## amorphous SiO2 with 4.1 OH per nm², bis(ethylcyclopentadienyl)ruthenium adsorbed on a full inhibitor layer of acetic acid (bound by AcOH + OH* → C2H3O2* + H2O; 3.4 per nm²), less one molecule per cell,, 1.45 nm² cell
optB88-vdW//r²SCAN+rVV10 results
remark: not checked against measurements; one patch of a glass that a learned potential made; the slab has a lower form
molecular adsorption energy (negative if bound): -1.03 eV

## amorphous Si₃N₄ with 4.3×10¹⁴ cm⁻² NH₂ and 4.3×10¹⁴ cm⁻² NH, (cyclopentadienyl)tris(dimethylamido)hafnium adsorbed on a full inhibitor layer of 1,2,4-triazole (bound by triazole + NH2* → C2H2N3* + NH3; 3.4 per nm²), less one molecule per cell,, 1.16 nm² cell
HSE06-D3(BJ)//r²SCAN+rVV10 results
remark: not checked against measurements; one patch of a glass that a learned potential made; the slab has a lower form
molecular adsorption energy (negative if bound): -1.24 eV

## bare W(110), bis(ethylbenzene)molybdenum adsorbed on a full inhibitor layer of acetic acid (bound by AcOH → C2H3O2* + ½ H2; 7.4 per nm²), less one molecule per cell,, 1.48 nm² cell
r²SCAN+rVV10 results
remark: not checked against measurements
molecular adsorption energy (negative if bound): -0.63 eV